Q: What does DFT (r2SCAN) give for Mg5In in No. 8?
A: The field gradient Vzz (In) is 4.80 ×10²¹ V/m², the field gradient's asymmetry (In) is 0.46, the quadrupole coupling size (In) is 89.7 MHz and the highest NQR line (In) is 14.7 MHz.

Task: estimate the DFT (r2SCAN) result for CdPd2(PO4)2 in No. 70.
Answer: electron mass (along a) 0.86 m_e, electron mass (along c) 0.93 m_e and electron mass (along b) 1.1 m_e

Q: What does DFT (r2SCAN) give for Sr2CuZn4Si3 in No. 115?
A: The quadrupole coupling size (Cu) is 5.09 MHz and the highest NQR line (Cu) is 2.54 MHz.

Q: What does DFT (r2SCAN) give for Au2Sb in No. 63?
A: The resistivity times mean free path along worst axis is 13.2 ×10⁻¹⁶ Ω m².

Q: What does DFT (r2SCAN) give for Cu2PS4 in No. 121?
A: The states at the Fermi level is 0.69 per eV per atom.

Q: What does r²SCAN+rVV10 give for C9H11ClCu2O10 in No. 63?
A: The Curie Weiss temperature is -10 K.

Task: estimate the DFT (r2SCAN) result for NaIrIn3 in No. 65.
Answer: plasma frequency 3.92 eV, rms Fermi velocity 6.01 ×10⁵ m/s, resistivity times mean free path 20.3 ×10⁻¹⁶ Ω m², lowest plasma frequency 3.16 eV, highest plasma frequency 4.61 eV and resistivity times mean free path along best axis 15.3 ×10⁻¹⁶ Ω m²

Task: estimate the r²SCAN shifted to the HSE06 gap result for Li2B2S5 in No. 63.
Answer: refractive index at long wavelengths 2.05, electronic permittivity 4.19, refractive index at 589 nm 2.13, birefringence at long wavelengths 0.428, birefringence at 589 nm 0.479 and Abbe number 18

Task: estimate the DFT (r2SCAN) result for Sc6O in No. 62.
Answer: mean Bader charge (Sc) 0.30 e and mean Bader charge (O) -1.61 e

Task: estimate the DFT (r2SCAN) result for Ni2PtGe in No. 140.
Answer: permittivity at 633 nm (ε1) -8.0 and permittivity at 633 nm (ε2) 32

Q: What does DFT (r2SCAN) give for layered perovskite Sr2RuO4 in No. 139?
A: The absorption of a small sphere in water (400 to 700 nm) is 6.5 μm²/μm³ and the absorption of a small sphere in water (700 to 1350 nm) is 14 μm²/μm³.

Task: estimate the r²SCAN+rVV10 result for Sr2BiI in R-3m.
Answer: nearest neighbours (Sr–Bi) 3.29 Å and nearest neighbours (Sr–I) 3.58 Å

Q: What does DFT (r2SCAN) give for SrAg2P2 in I4/mmm?
A: The mean Bader basin volume (Sr) is 18.3 Å³, the mean Bader basin volume (Ag) is 19.3 Å³ and the mean Bader basin volume (P) is 21.9 Å³.

Q: What does DFT (r2SCAN) give for Sr2PdPt3Ge4 in No. 115?
A: The absorption of a small sphere in water (400 to 700 nm) is 31 μm²/μm³ and the absorption of a small sphere in water (700 to 1350 nm) is 4.5 μm²/μm³.

Q: What does DFT (r2SCAN) give for HfAgIn2 in No. 123?
A: The wavelength (dip in reflectance) is 500 nm and the reflectance (dip in reflectance) is 54 %.

Task: estimate the DFT (r2SCAN) result for Cu5PSe4Cl2 in Amm2.
Answer: energy above hull 57 meV/atom, cohesive energy 3.25 eV/atom and density 5.27 g/cm³

Q: What does DFT (r2SCAN) give for Zr4ZnGa in No. 97?
A: The mean Bader basin volume (Zr) is 19.6 Å³, the mean Bader basin volume (Zn) is 19.9 Å³ and the mean Bader basin volume (Ga) is 21.8 Å³.

Task: estimate the r²SCAN+rVV10 result for CsCuMnSe2 in No. 67.
Answer: calculated band gap 1.86 eV

Task: estimate the DFT (r2SCAN) result for FeRh5Ga6 in No. 71.
Answer: formation energy -0.60 eV per atom

Q: What does DFT (r2SCAN) give for Y2MnPt7P3 in No. 119?
A: The nearest neighbours (Pt–P) is 2.31 Å, the nearest neighbours (Mn–Pt) is 2.83 Å, the nearest neighbours (Pt–Pt) is 2.83 Å and the nearest neighbours (Y–P) is 3.03 Å.

Task: estimate the DFT (r2SCAN) result for Sr2Au4Al3Ge in P-4m2.
Answer: absorption of a small sphere in water (400 to 700 nm) 26 μm²/μm³ and absorption of a small sphere in water (700 to 1350 nm) 3.6 μm²/μm³

Q: What does r²SCAN+SOC give for Ba2BiCl in No. 166?
A: The valence spin splitting is 0.00 meV, the valence spin splitting coefficient α is 0.00 eV Å, the conduction spin splitting is 0.00 meV and the conduction spin splitting coefficient α is 0.00 eV Å.

Task: estimate the r²SCAN+U result for SrCaV(PO4)2 in P-1.
Answer: bulk over shear modulus 1.99, longitudinal sound speed 6.06 km/s, transverse sound speed 3.32 km/s, mean sound speed 3.71 km/s, Debye temperature 473 K and minimum lattice thermal conductivity 1.3 W/(m K)

Q: What does hybrid DFT (HSE06) give for AgNiAlF6 in No. 163?
A: The calculated least direct gap is 4.90 eV.